DFT results

According to non-spin-polarized r²SCAN+rVV10//rev-vdW-DF2 in VASP, the reaction CFO* → CF* + O* on Pt(111) (remark: the same calculation in rev-vdW-DF2 missed its lab check; these minima needn't be the lowest) has an E_TS − E_min, with min the local minimum just before the transition state of 2.185 eV and a barrier of the reverse reaction from the nearest minimum on the product side of the transition state of 1.119 eV.
At the non-spin-polarized r²SCAN+rVV10//rev-vdW-DF2 in VASP level, the reaction OH* → H* + O* on C54-TiSi2(131) (remark: the same calculation in rev-vdW-DF2 missed its lab check; these minima needn't be the lowest) shows an E_TS − E_min, with min the local minimum just before the transition state of 0.691 eV and a barrier of the reverse reaction from the nearest minimum on the product side of the transition state of 1.265 eV.